DFT results

1. SiN:H (Si-rich, amorphous, H content 13 at.%, model Si52N56H16), reaction Si-H + HF → Si-F + H2 of one molecule with one Si-H bond, attack at Si bearing 1 H and 3 N, leaving H attached to 1 Si, at one 1.47 Å bond selected for a low-energy TS: PBE0-D3(BJ) on r2SCAN+rVV10 geometries (remark: the same calculation in r2SCAN+rVV10 missed its lab check on reaction energies; the glass is a bond-switching model) net reaction energy (zero at infinitely separated molecule and glass, byproduct evolved as free gas, exothermic negative) -1.21 eV
2. transformation of surface-bound Ti(NH2)I3 into surface-bound Ti(HI)(NH)I2 on the nitrogen/titanium-terminated (100) face of TiN: rev-vdW-DF2 (remark: this method puts whole depositions too far uphill) ΔE_rxn (species adsorbed separately) 2.25 eV
3. organosilicate glass (SiCOH) with CH3/Si = 1/3 (Si30C10O55H30 model), reaction Si-CH3 + H2 → Si-H + CH4 of one molecule with one Si-CH3 bond, at a typical Si–C linkage of 1.83 Å, target Si bonded to 3 O and 1 C, leaving C to 3 H and 1 Si, with Si–C–X angles of 110°, 111° and 112°: r2SCAN+rVV10 (remark: this method missed its lab check on reaction energies; the glass is a bond-switching model) net reaction energy (zero at infinitely separated molecule and glass, byproduct evolved as free gas, exothermic negative) -0.03 eV
4. non-crystalline SiO2, reaction Si-O + CH3OH → Si-OCH3 + H-O of one molecule with one Si-O bond, lowest identified by screening such bonds: rev-vdW-DF2 on r2SCAN+rVV10 geometries (remark: the same calculation in r2SCAN+rVV10 missed its lab check on reaction energies; a learned potential made the glass) net reaction energy E_rxn (reference: molecule in vacuum and empty glass matrix, negative values favorable) -0.86 eV
5. H2(a) + I(a) → HI(a) + H(a) on Mo(110): r2SCAN+rVV10//rev-vdW-DF2 (remark: not checked against measurements) ΔE_rxn (species adsorbed separately) 1.53 eV
6. CH3NC(CH3)(O)O* → CH3C(O)O* + CH3N* on Cu(111): optB88-vdW//rev-vdW-DF2 (remark: not checked against measurements) ΔE_rxn (species adsorbed separately) -1.27 eV
7. surface reaction COOH_ads → CO2_ads + H_ads on CoSi2(110), Co/Si termination: r2SCAN+rVV10//rev-vdW-DF2 (remark: not checked against measurements) ΔE_rxn (species adsorbed separately) -0.24 eV
8. reaction Al(CH2CHCH2)(N(CH3)2)* → Al(N(CH3)2)* + CH2CHCH2* on Al/Rh-terminated RhAl(110): RPBE//rev-vdW-DF2 (remark: this method puts whole depositions too far uphill) ΔE_rxn (species adsorbed separately) -0.45 eV
9. amorphous Al2O3 slab with a coverage of 7.2 OH nm⁻², holding the O-Ru(PhEt)(Et-chd·H)* complex from addition of Ru(PhEt)(Et-chd) to O-H*, reaction Ru(PhEt)(Et-chd·H)* + H2 → Ru(Et-chd·H)(H2)* + PhEt (with further changes of bonds), surface cell area 1.11 nm²: rev-vdW-DF2//r2SCAN+rVV10 (remark: not checked against measurements; one patch of a glass that a learned potential made; other bonds change too; the slab has a lower form) ΔE_r for non-interacting reactants going to non-interacting products 0.11 eV
10. reaction Si2H6* → 2 SiH3* on Si-terminated C54-TiSi2(111) precovered with 3.7 N(CH3)2 per nm², supercell area of 1.36 nm²: r2SCAN+rVV10//rev-vdW-DF2 (remark: not checked against measurements; an adsorbed state may be short-lived; it may split as it lands) ΔE_rxn (species adsorbed separately) -0.14 eV
11. reaction Ru(C6H6)(chd)* → Ru(C6H6)* + chd* on Al-terminated RuAl(100), chd: 1,3-cyclohexadiene: optB88-vdW//rev-vdW-DF2 (remark: this method puts whole depositions too far uphill) ΔE_rxn (species adsorbed separately) -2.81 eV
12. clean W(110), reaction HfCpCl3 → Hf(C5H5)Cl2* + Cl* (HfCpCl3 = trichloro(cyclopentadienyl)hafnium) at a full inhibitor layer of acetylacetone (enol) (bound by Hacac → C5H7O2* + ½ H2; 2.7 per nm²), surface cell area 1.48 nm²: rev-vdW-DF2//r2SCAN+rVV10 (remark: not checked against measurements) reaction energy before product desorption, relative to the separated reactants 1.16 eV
13. loss of one H atom from adsorbed CH2NH to the surface, forming CHNH* and H*, on Si-terminated NbSi2(10-12): rev-vdW-DF2 (remark: not checked against measurements) ΔE_rxn (species adsorbed separately) -0.07 eV
14. loss of one Br atom from adsorbed SiBrI3 to the surface, forming SiI3* and Br*, on Si-terminated TaSi2(10-12): optB88-vdW//rev-vdW-DF2 (remark: not checked against measurements) ΔE_rxn (species adsorbed separately) -1.43 eV
15. reaction Co(acac)3* → Co(CH3C(O)CHC(CH2)O)(acac)2* + H* on Al/Co-terminated CoAl(110), acac: acetylacetonate: rev-vdW-DF2 (remark: this method puts whole depositions too far uphill; close to its periodic image, so may depend on the cell's size) ΔE_rxn (species adsorbed separately) -1.27 eV
16. dissociation step *COH → *OH + *C on the (111) facet of NiSi terminated by both Ni and Si: r2SCAN+rVV10//rev-vdW-DF2 (remark: not checked against measurements; the surface itself rearranges) ΔE_rxn (species adsorbed separately) -1.80 eV
17. hydroxylated anatase TiO2(001), OH_t density = 4.7 nm⁻² (t = terminal), reaction O-TiCl3* + H2O → O-TiCl2(OH)* + HCl (co-reactant's ligand exchange; following O-H* + TiCl4 → O-TiCl3* + HCl; the grafted Ti is bonded to one O and one OH of the surface), 1.28 nm² supercell: r2SCAN+rVV10 (remark: not checked against measurements; other bonds change too) energy change on going from the separated reactants to the separated products -0.19 eV
18. amorphous SiOₓ with x = 1.5 (modelled as Si44O66), reaction Si-Si + NH3 → Si-NH2 + H-Si of one molecule with one Si-Si bond, at one 2.34 Å bond picked as typical, with the attacked Si bonded to 2 O and 2 Si, and the leaving Si to 4 Si at angles of 96°, 97° and 104° to the bond: r2SCAN+rVV10 (remark: this method missed its lab check on reaction energies; the glass is a bond-switching model) net reaction energy E_rxn (reference: molecule in vacuum and empty glass matrix, negative values favorable) 0.56 eV
19. loss of one Cl atom from adsorbed SiCl2CH3 to the surface, forming SiClCH3* and Cl*, on Si-terminated Mo3Si(110): r2SCAN+rVV10//rev-vdW-DF2 (remark: not checked against measurements) ΔE_rxn (species adsorbed separately) 0.00 eV
20. surface reaction SiHCl3_ads → SiCl3_ads + H_ads on single-crystal Ni(111): RPBE//rev-vdW-DF2 (remark: not checked against measurements) ΔE_rxn (species adsorbed separately) -0.90 eV
21. surface reaction SiF2_ads → SiF_ads + F_ads on CoSi(100), Co/Si termination: r2SCAN+rVV10//rev-vdW-DF2 (remark: not checked against measurements; the slab's lower magnetic state isn't used) ΔE_rxn (species adsorbed separately) 0.45 eV
22. hydroxylated m-ZrO2(-111) with 4.5 bridging OH/nm², reaction [C2H5O]* + HfCl4 → Cl* + [C2H5O]HfCl3* at a full inhibitor layer of ethanol (bound by EtOH + OH* → C2H5O* + H2O; 4.5 per nm²), surface cell area 1.33 nm²: HSE06-D3(BJ)//r2SCAN+rVV10 (remark: not checked against measurements; other bonds change too; the separated products may be too high) ΔE_r for non-interacting reactants going to non-interacting products -0.34 eV
23. reaction dmbd* → CH3C(CH2)C(CH2)CH2* + H* on Ru/Si-terminated CsCl-type RuSi(110), dmbd: 2,3-dimethylbutadiene: r2SCAN+rVV10//rev-vdW-DF2 (remark: not checked against measurements) ΔE_rxn (species adsorbed separately) 0.63 eV
24. non-crystalline HfSiO4, reaction Hf-O + NH3 → Hf-NH2 + H-O of one molecule with one Hf-O bond, site-averaged over 3 representative bonds: PBE0-D3(BJ) on r2SCAN+rVV10 geometries (remark: the same calculation in r2SCAN+rVV10 missed its lab check on reaction energies; a learned potential made the glass; the search is unsure in glasses with a metal; at some sites the attacked bond doesn't fully break) net reaction energy E_rxn (reference: molecule in vacuum and empty glass matrix, negative values favorable) 0.78 eV
25. reaction Pt(CH3)2(Cp)* → Pt(CH3)2* + (Cp)* on Si-terminated PtSi(011) (axes b < a < c): optB88-vdW//rev-vdW-DF2 (remark: this method puts whole depositions too far uphill; a pose with a barely broken bond is lower) ΔE_rxn (species adsorbed separately) -0.49 eV
26. the reaction IrCl(CO)3* + H* → Ir(CO)3* + HCl* on Al/Ir-terminated IrAl(110): optB88-vdW//rev-vdW-DF2 (remark: this method puts whole depositions too far uphill) ΔE_rxn (species adsorbed separately) 0.71 eV
27. a-MoO3 with 4.1 OH/nm² (Mo native oxide model), reaction O-H* + MoCl5 → O-MoCl4* + HCl (with that O pulled off the surface), surface cell area 1.46 nm²: optB88-vdW//r2SCAN+rVV10 (remark: not checked against measurements; one patch of a glass that a learned potential made; other bonds change too) ΔE_r for non-interacting reactants going to non-interacting products -0.90 eV
28. CH3C(CH)CC(CH)CH3* + O* → CH3C(C)CC(CH)CH3* + OH* step on the (10-11) surface of Ru: optB88-vdW//rev-vdW-DF2 (remark: not checked against measurements) ΔE_rxn (species adsorbed separately) 0.31 eV
29. Ti(0001) at a terrace loading of 0.8 Br/nm², etch step *TiBr2 + *Br → TiBr3(g) (the Ti is an adatom, and takes Br from the terrace), 1.19 nm² supercell: rev-vdW-DF2//r2SCAN+rVV10 (remark: not checked against measurements; its electronic state is in doubt; r2SCAN+rVV10's magnetism here may be an artefact) ΔE_r to the lowest-energy adsorbed product found 0.36 eV
30. borophosphosilicate glass with three B and two P to 14 Si (modelled as Si28B6P4O75), reaction B-O + H2 → B-H + H-O of one molecule with one B-O bond, mean over 3 typical bonds: rev-vdW-DF2 on r2SCAN+rVV10 geometries (remark: the same calculation in r2SCAN+rVV10 missed its lab check on reaction energies; the glass is a bond-switching model; at some sites the attacked bond doesn't fully break) net reaction energy E_rxn (reference: molecule in vacuum and empty glass matrix, negative values favorable) 0.86 eV
31. non-crystalline Ta3N5, reaction Ta-N + H2O → Ta-OH + H-N of one molecule with one Ta-N bond, for one 2.09 Å bond chosen as representative, with 5 N around the Ta under attack and 4 Ta around the leaving N, at 97°, 99° and 148° to the bond: r2SCAN on r2SCAN+rVV10 geometries (remark: the same calculation in r2SCAN+rVV10 missed its lab check on reaction energies; a learned potential made the glass; other bonds change too; the search is unsure in glasses with a metal; the attacked bond doesn't fully break) net reaction energy E_rxn (reference: molecule in vacuum and empty glass matrix, negative values favorable) 0.35 eV
32. Cu2O(100) with 5.6 bridging OH per nm² (a model of copper's native oxide), reaction O-H* + HfCl4 → O-HfCl3* + HCl, 1.43 nm² cell: HSE06-D3(BJ)//r2SCAN+rVV10 (remark: not checked against measurements) reaction energy before product desorption, relative to the separated reactants -0.95 eV, ΔE_r for non-interacting reactants going to non-interacting products -0.97 eV, product desorption energy -0.02 eV